| crystal | space group | case | functional | remark | result |
|---|---|---|---|---|---|
| CoNi₅(110) surface | P4/mmm | d_slab = 5.2 Å | r2SCAN | doubtful | electronic density of states near the Fermi level (within about 0.2 eV) 1.236 states/eV per atom; spin polarization around the Fermi energy -74.36 % |
| Mg₄Rh₂AuCu | R3̄m | Cd_Mg center (14-fold site), 1-in-16 replacement | PET-OMAD-S (machine-learned potential) | - | substitutional energy 0.48 eV |
| In3Al2N2P3 | Imm2 | (010) surface, 5.8 Å film | TASK | - | valence band maximum below the vacuum level 4.72 eV |
| MgHfZn(100) surface | P4/nmm | d_slab = 6.4 Å | PBEsol | - | E_surf 1.48 J m⁻² |